First-principles data

r²SCANh predicts that monoclinic Cu4Al4(SO4)7(SeO4) in No. 8 has a magnetization M of 0.0 μB/atom.
DFT (r2SCAN) predicts that tetragonal Fe4Al3Ge in No. 123 has a magnetization M of 0.0 μB/atom.
hybrid DFT (HSE06) predicts that triclinic La7ScTa8O8N16 in No. 1 has a magnetization M of 0.0 μB/atom.
B3LYP gives cubic VSi28C3 in No. 217 a magnetization M of 0.1 μB/atom.